Calculated properties

HfMoPt₈ (space group P-1) by PET-MAD-S 1.6 (machine-learned potential) → bulk modulus 212 GPa